First-principles data

Task: estimate the DFT (r2SCAN) result for a (011) slab of ZnMnCrS4 (space group Imma) (outermost layer a half layer of Cr, subsurface Zn).
Answer: outward relaxation of surface Cr atoms relative to the slab center -0.27 Å

Q: What does DFT (r2SCAN) give for a (010) slab of Ge3O4 (space group Pbam) (outermost layer Ge, subsurface O and O)?
A: The outward relaxation of surface Ge atoms relative to the slab center is -0.20 Å.

Q: What does r²SCAN+U give for a (0001) slab of SrMnIrO6 (space group P312) (outermost layer a half layer of Sr, subsurface 3 O)?
A: The outward relaxation of surface Sr atoms relative to the slab center is -0.46 Å.

Q: What does DFT (r2SCAN) give for a (100) slab of Y2Al (space group Pnma) (outermost layer Y, subsurface Y and Al)?
A: The outward relaxation of surface Y atoms relative to the slab center is -0.17 Å.

Q: What does DFT (r2SCAN) give for a (10-11) slab of Sr3Au2 (space group R-3) (outermost layer Au, subsurface Sr)?
A: The outward relaxation of surface Au atoms relative to the slab center is -0.25 Å.

Task: estimate the r²SCAN+U result for the (010) surface of monoclinic WO2 (space group P21/c) (ending in O over O and W).
Answer: outward relaxation of surface O atoms relative to the slab center 0.26 Å

Task: estimate the r²SCAN+rVV10 result for a (11-1) slab of vendidaite (Al2(SO4)(OH)3Cl·6H2O) (outermost layer O (out of OH2), subsurface H, 2 H (out of OH2) and H).
Answer: outward relaxation of surface O atoms relative to the slab center -0.80 Å

Task: estimate the DFT (r2SCAN) result for a (110) slab of Sr2RhF8 (space group C2/m) (outermost layer F, subsurface Sr).
Answer: outward relaxation of surface F atoms relative to the slab center 0.07 Å

Task: estimate the DFT (r2SCAN) result for the (10-10) surface of Ba2H3Br (space group P-3m1) (ending in half a plane of HBr over BaH).
Answer: outward relaxation of surface H atoms relative to the slab center -0.45 Å and outward relaxation of surface Br atoms relative to the slab center -0.21 Å

Q: What does r²SCAN+rVV10 give for the (10-14) surface of Ba4CaS5 (space group R-3m) (ending in S over Ba, S and Ba)?
A: The outward relaxation of surface S atoms relative to the slab center is -0.78 Å.

Task: estimate the DFT (r2SCAN) result for a (0001) slab of hexagonal Mn5Si3 (space group P63/mcm) (outermost layer a half layer of Mn, subsurface Mn3Si3).
Answer: outward relaxation of surface Mn atoms relative to the slab center 0.01 Å

Task: estimate the DFT (r2SCAN) result for a (110) slab of Ba2ZnN2 (space group I4/mmm) (outermost layer Ba2ZnN2, subsurface Ba2ZnN2).
Answer: outward relaxation of surface Zn atoms relative to the slab center -0.06 Å, outward relaxation of surface N atoms relative to the slab center -0.17 Å and outward relaxation of surface Ba atoms relative to the slab center -0.03 Å

Q: What does r²SCAN+rVV10 give for a (110) slab of La3Pt3Bi4 (space group I-43d) (outermost layer a half layer of Bi, subsurface LaPt)?
A: The outward relaxation of surface Bi atoms relative to the slab center is -0.25 Å.

Task: estimate the DFT (r2SCAN) result for a (010) slab of HoNbO4 (space group C2/c) (outermost layer 2 O, subsurface Ho).
Answer: outward relaxation of surface O atoms relative to the slab center -0.03 Å

Q: What does DFT (r2SCAN) give for a (311) slab of V2O5 (space group C2/m) (outermost layer O, subsurface V and O)?
A: The outward relaxation of surface O atoms relative to the slab center is 0.11 Å.

Q: What does DFT (r2SCAN) give for the (114) surface of Ti4NiIr3 (space group I4/mmm) (ending in Ti4NiIr3 over Ti4NiIr3)?
A: The outward relaxation of surface Ir atoms relative to the slab center is -0.19 Å, the outward relaxation of surface Ti atoms relative to the slab center is 0.07 Å and the outward relaxation of surface Ni atoms relative to the slab center is -0.24 Å.